Simulation summary

Within RPBE on rescaled r²SCAN geometries, one N atom captured by the Ti monovacancy in titanium disilicide (Cmcm) (N with 3 Si and 1 Ti neighbors) (remark: not checked against measurements) is found to have a binding energy of interstitial N to the vacancy (positive if they attract, without zero-point energy) of 0.96 eV and a binding energy of interstitial N to the vacancy (positive if they attract, with zero-point energy from r2SCAN) of 0.95 eV.